First-principles data

the Ga$_2$PbS$_4$(011) surface (space group #70) was studied in r2SCAN+rVV10, where its surface energy σ equals 0.51 J/m².

Within r2SCAN+rVV10, As$_5$Ir$_7$Se$_9$Te$_2$ (space group #1) is found to have a magnetic moment of 0.00 μ_B/atom.